First-principles data

a 6-layer stack of WS2 in AbA BcB CaC AbA BcB CaC stacking, sites lettered from the bottom, anions in capitals by optB86b-vdW (remark: not checked against measurements) -> in-plane lattice constant held at the single-layer value 3.168 Å, interlayer binding energy per interface 25.14 meV/Å^2, electrostatic potential offset between vacuum plateaus (top minus bottom) -288.1 mV, vertical electric polarisation P_2D (upwards taken as positive) -2.551 pC/m
a 4-layer stack of MoS2 in AbA CaC AcA CbC stacking, sites lettered from the bottom, anions in capitals by LDA (remark: not checked against measurements) -> in-plane lattice constant held at the single-layer value 3.120 Å, electrostatic potential offset between vacuum plateaus (top minus bottom) 0.0 mV, vertical electric polarisation P_2D (upwards taken as positive) 0.000 pC/m